DFT results

Ti3Sn (#221), +0.75% [001] uniaxial strain
functional: PBE
calculated band gap: 0.00 eV